DFT results

With HSE06 on r2SCAN geometries, we obtain for an In atom (bonded to 5 O; 4.00 Å from the defect) at an O vacancy (charge 0; the missing O was bonded to 1 In, 1 Ga and 2 Zn; nearest metals Ga at 1.7 Å, Zn at 1.9 Å, Zn at 2.0 Å, In at 2.9 Å and Ga at 3.2 Å) in amorphous In-Ga-Zn-O (In:Ga:Zn = 4:2:3) (remark: such values missed their lab check, which had only other elements; a learned potential made the glass) a ¹¹⁵In nuclear quadrupole coupling constant (C_Q) of -202 MHz.

Calculations on the reaction cyclo[CCHCH2CH(O)CHCH]* + O* → cyclo[CCHCHCH(O)CHCH]* + OH* on Ru(10-15) with optB88-vdW//rev-vdW-DF2 (remark: the same calculation in rev-vdW-DF2 missed its lab check) yield a reaction barrier referenced to the separately adsorbed reactants of 1.71 eV.

Calculations on the reaction Al(iPr-amd)(CH3)2* → Al(iPr-amd)(CH3)* + CH3* on Al/Ni-terminated NiAl(110) (iPr-amd: N,N'-diisopropylacetamidinate) with harmonic transition-state theory on RPBE//rev-vdW-DF2 (remark: the reactant is unbound in this method, so this means little) yield a log10 kf(200 °C) in s⁻¹ of 0.2, a log10 kf(300 °C) in s⁻¹ of 1.9 and a log10 kf(400 °C) in s⁻¹ of 3.1.

Calculations on an O atom (neighbours Ga at 1.82 Å (which has 4 O), In at 2.19 Å (5 O), In at 2.22 Å (5 O)) in low-density a-InGaZnO4 (ρ = 4.75 g/cm³) (no defects, quench #4) with r2SCAN ΔSCF (remark: not checked against measurements; a learned potential made the glass) yield a XPS chemical shift ΔEb of the O 1s level relative to its mean in the defect-free film of -0.57 eV.

Calculations on a stack of two antiparallel PtSe2 monolayers slipping from the AbC AcB to the AbC BaC stacking sequence (εxx = εyy = +4%, atomic planes listed from the bottom, A/B/C for anions and a/b/c for cations) with LDA (remark: not checked against measurements) yield an a (constrained to the lattice constant of an identically strained monolayer) of 3.826 angstrom, an electrostatic potential step change (top − bottom, in vacuum) of -191.0 mV, a switchable out-of-plane polarization P_2D (half the absolute change in dipole per area) of 0.846 pC/m, a sliding energy barrier of 39.59 meV per unit cell, an interlayer sliding barrier per unit area of 3.123 meV/Å² and a maximum interlayer shear stress of 711 MPa.

With RPBE on PBEsol geometries, we obtain for substitutional Ta on the Rh site at the 1/2⟨110⟩ edge dislocation in elemental rhodium (Fm-3m) (b = 1/2⟨110⟩, line direction ⟨112⟩, slip plane (111), defect spacing of 9.3 Å along the line) (remark: the same calculation in r2SCAN missed its lab check in other metals) a defect–dislocation binding energy, positive for attraction of 0.39 eV.

With optB88-vdW//rev-vdW-DF2, we obtain for dissociation of adsorbed SiCl3I into adsorbed SiCl2I and an adsorbed Cl atom on Si-terminated IrSi(011) (axes b < a < c) (remark: not checked against measurements) a surface reaction energy ΔE, each adsorbate in its own cell of -1.70 eV.

Calculations on gaseous SiF3(OSiH3)⁻ (doublet, anion of: trifluoro(siloxy)silane) with ωB97X-D3(BJ) (remark: the ion is at best metastable) yield a center-to-ligand d_min(Si–F) of 1.636 angstrom, a largest Si–F separation between centre and ligand of 1.680 angstrom, a center-to-ligand Si-O separation of 1.746 angstrom, a smallest F-Si-F angle (at the central atom) of 95 degrees, a largest F-Si-F angle (at the central atom) of 104 degrees and a smallest F-Si-O angle (at the central atom) of 96 degrees.

Calculations on the reaction O-H* + SiHCl3 → O-SiHCl2* + HCl (first ligand exchange) on amorphous SiO2 with 4.1 OH/nm² (lateral cell area of 1.45 nm²) with rev-vdW-DF2//r2SCAN+rVV10 (remark: not checked against measurements; one patch of a glass that a learned potential made) yield an E_ads before reaction (negative = bound) of -0.58 eV, an overall reaction energy, from separated reactants to separated products of -0.23 eV, a reaction energy from separated reactants to separated products, best site found of -0.51 eV, an E(adsorbed products) − E(separated reactants), before desorption of -0.55 eV and a desorption energy of the volatile product of 0.32 eV.

With r2SCAN with semicore states, we obtain for an O atom (bonded to 3 In at 2.04 to 2.10 Å) in amorphous oxide of In and Zn in the atomic ratio 5:1 (no defects, quench #1) (remark: such values missed their lab check; a learned potential made the glass) a ¹⁷O C_Q of 5.02 MHz.

With r2SCAN on r2SCAN+rVV10 geometries, we obtain for a surface Ni atom (bonded to 4 Si, and to Cl and Hf of the adsorbate; 0.3 Å above the adsorbate-free surface's top heavy atom) beside intact adsorbed HfCl4 on clean (010) face of orthorhombic NiSi (Pnma, shortest axis b) (adsorbed at an areal density of 0.89/nm²) (remark: the thin slab distorts; the surface is metastable, as it has a lower form) an initial-state Bader charge of Ni (no core hole) of -0.33 e and a Bader charge of Ni with the core hole (hole charge included) of 0.04 e.

Calculations on the aqueous conversion of [CoI(H2O)5]⁺ (octahedral, quartet) to [CoI(H2O)4]⁺ (trigonal bipyramidal, quartet) (liquid water as the balancing species) with LC-ωPBE-D3(BJ)/SMD//B3LYP-D4 with no outer waters (remark: not checked against measurements) yield a standard Gibbs free energy change at 25 °C of 8.9 kJ/mol.